Computed values

With r2SCAN, we obtain for tetragonal GaZnTi$_6$ (space group P4/mmm) a distance between the nearest titanium and gallium atoms of 2.83 Å, a distance between nearest titanium atoms of 2.83 Å and a distance between the nearest titanium and zinc atoms of 2.84 Å.

With r2SCAN, we obtain for YFe2Co (space group R-3m) a distance between the nearest iron and cobalt atoms of 2.44 Å, a distance between the nearest yttrium and iron atoms of 2.97 Å and a distance between the nearest yttrium and cobalt atoms of 2.98 Å.

Calculations on rhombohedral AuNiSe$_2$ (space group R$\bar{3}$m) with r2SCAN yield a distance between the nearest gold and selenium atoms of 2.42 Å and a distance between the nearest nickel and selenium atoms of 2.43 Å.

With r2SCAN, we obtain for monoclinic Ga$_2$Sc$_4$O (space group P2$_1$/m) a distance between the nearest scandium and oxygen atoms of 2.02 Å and a distance between the nearest scandium and gallium atoms of 2.79 Å.

Calculations on tetragonal Tl$_5$Te$_2$Cl (space group I4/mcm) with r2SCAN+rVV10 yield a distance between the nearest thallium and chlorine atoms of 3.16 Å and a distance between the nearest thallium and tellurium atoms of 3.19 Å.

With r2SCAN, we obtain for tetragonal Co$_3$FeY$_2$Si$_4$ (space group P$\bar{4}$m2) a distance between the nearest cobalt and silicon atoms of 2.24 Å, a distance between the nearest iron and silicon atoms of 2.24 Å and a distance between the nearest yttrium and silicon atoms of 3.02 Å.

Calculations on tetragonal IrNiYGe$_2$ (space group P4/nmm) with r2SCAN yield a distance between the nearest nickel and germanium atoms of 2.31 Å, a distance between the nearest iridium and germanium atoms of 2.48 Å and a distance between the nearest yttrium and germanium atoms of 3.12 Å.

Calculations on orthorhombic ThK$_2$Te$_3$O$_{12}$ (space group Pnma) with r2SCAN yield a distance between the nearest tellurium and oxygen atoms of 1.85 Å, a distance between the nearest thorium and oxygen atoms of 2.34 Å and a distance between the nearest potassium and oxygen atoms of 2.58 Å.